First-principles data

Compound & Space group & System & Method & Result \\
\hline
AlB₂N₃ & Cm, No. 8 & +2.4% (001) biaxial strain & HSE06@PBE & computed VBM–CBM gap 4.26 eV \\
γ-V₂LiO₅ & - & - & optB88-vdW & net spin moment 0.12 Bohr magnetons per atom \\
NbSrO₂Se & P4/mmm, No. 123 & - & MACE-MPA-0 (machine-learned potential) & formation energy -2.16 eV atom⁻¹ \\
TiHfSr₂O₆ & Amm2, No. 38 & [100] axis strained uniaxially by +2.4% & LDA & orientationally averaged effective hole mass (harmonic average) 1.465 m_0 \\